Relaxed structures from a DFT study of GaAlAs2 (P-4m2) with Cd on 3.12% of the Ga sites (3.4×10²⁰ cm⁻³); ordered alloy, periodic array of neutral dopants, at the undoped r2SCAN lattice

They can include metastable forms, forms that only their symmetry keeps from distorting, and reference structures, such as a clean host or a free molecule. Many lattices were held, and may come from another functional.

A doped cell (32 Al, 64 As, 1 Cd and 31 Ga atoms), relaxed in r2SCAN on the undoped crystal's lattice:
128
Lattice="8.0284 8.0284 11.3381 8.0284 -8.0284 -11.3381 -8.0284 8.0284 -11.3381" pbc="T T T"
As 2.006 0 -18.439
Ga 0 0 -17.017
Ga 4.008 0 -17.012
As 4.016 -2.006 -15.587
As 0 2.005 -15.587
As 4.016 2.006 -15.587
Al 2.008 -2.007 -14.175
Al 6.021 -2.011 -14.17
Al -2.008 2.007 -14.175
Al 2.008 2.007 -14.175
Al 6.021 2.011 -14.17
Al -2.005 6.019 -14.172
Al 2.005 6.019 -14.172
As 6.026 -4.018 -12.759
As 2.008 0 -12.76
As 6.021 0 -12.763
As -2.008 4.012 -12.759
As 2.008 4.012 -12.759
As 6.026 4.018 -12.759
Ga 4.019 -4.019 -11.338
Ga 8.028 -3.994 -11.32
Ga 0 0 -11.338
Ga 4.016 0 -11.338
Ga -4.019 4.019 -11.338
Ga 0 4.016 -11.339
Ga 4.019 4.019 -11.338
Ga 8.028 3.994 -11.32
Ga 0 8.028 -11.334
As 4.012 -2.008 -9.917
As 8.028 -1.984 -9.912
As 0 2.008 -9.916
As 4.012 2.008 -9.917
As 8.028 1.984 -9.912
As -4.018 6.026 -9.917
As 0 6.021 -9.913
As 4.018 6.026 -9.917
As 8.028 -5.915 -9.843
As 8.028 5.915 -9.843
Al 6.025 -6 -8.494
Al 10.032 -6 -8.494
Al 2.007 -2.008 -8.501
Al 6.019 -2.005 -8.504
Al -2.007 2.008 -8.501
Al 2.007 2.008 -8.501
Al 6.019 2.005 -8.504
Al -2.011 6.021 -8.506
Al 2.011 6.021 -8.506
Al 6.025 6 -8.494
Al 10.032 6 -8.494
As 6.012 -4.002 -7.079
As 10.045 -4.002 -7.079
As 2.005 0 -7.089
As 6.019 0 -7.088
As 10.037 0 -7.088
As -2.006 4.016 -7.09
As 2.006 4.016 -7.09
As 6.012 4.002 -7.079
As 10.045 4.002 -7.079
As -2.008 8.028 -7.092
As 2.008 8.028 -7.092
As 6.023 8.028 -7.101
Ga 4.014 -4.014 -5.669
Ga 8.028 -4.016 -5.672
Ga 0 0 -5.659
Ga 4.013 0 -5.666
Ga 8.028 0 -5.669
Ga -4.014 4.014 -5.669
Ga 0 4.008 -5.664
Ga 4.014 4.014 -5.669
Ga 8.028 4.016 -5.672
Ga 0 8.028 -5.669
Ga 4.02 8.028 -5.674
As 4.026 -2.017 -4.259
As 12.03 -2.017 -4.259
As 4.026 2.017 -4.259
As 12.03 2.017 -4.259
As 8.028 -2.009 -4.25
As 0 2.006 -4.237
As 8.028 2.009 -4.25
As 0 6.02 -4.246
As 4.012 6.022 -4.249
As 8.028 6.024 -4.249
As 0 10.037 -4.246
As 4.012 10.034 -4.249
Al 2.028 -2.004 -2.844
Al 14.028 -2.004 -2.844
Al 2.028 2.004 -2.844
Al 6.024 2.009 -2.834
Al 10.033 2.009 -2.834
Al 14.028 2.004 -2.844
Al 2.007 6.017 -2.832
Al 6.021 6.022 -2.837
Al 2.007 10.04 -2.832
As 2.113 0 -1.495
As 13.943 0 -1.495
As 6.045 0 -1.426
As 10.012 0 -1.426
As 2.003 4.01 -1.421
As 6.02 4.017 -1.421
As 10.037 4.017 -1.421
As 2.008 8.028 -1.425
As 6.021 8.028 -1.422
As 2.003 12.046 -1.421
Cd 0 0 0
Ga 4.034 0 -0.018
Ga 12.023 0 -0.018
Ga 4.01 4.01 0
Ga 8.028 4.013 -0.001
Ga 0 8.028 -0.004
Ga 4.013 8.028 0.001
As 4.01 2.003 1.421
As 8.028 2.008 1.425
As 12.046 2.003 1.421
As 4.017 6.02 1.421
As 8.028 6.021 1.422
As 4.017 10.037 1.421
Al 6.017 2.007 2.832
Al 10.04 2.007 2.832
Al 2.009 6.024 2.834
Al 6.022 6.021 2.837
Al 2.009 10.033 2.834
As 6.022 4.012 4.249
As 10.034 4.012 4.249
As 6.024 8.028 4.249
Ga 4.014 4.014 5.669
Ga 8.028 4.02 5.674
Ga 4.016 8.028 5.672
As 8.028 6.023 7.101
